First-principles data

r2SCAN+rVV10 predicts that octafluorocyclobutane adsorbed on aminated monoclinic HfO2(001), with 3.8 bridging NH2 and 3.8 bridging OH per nm² (molecular adsorption, coverage 0.95 nm⁻²) (remark: the surface is metastable, as it has a lower form) has a d_min(F_ads-Hf_surf) of 2.80 angstrom and a largest C-F bond length change upon adsorption of 0.010 angstrom.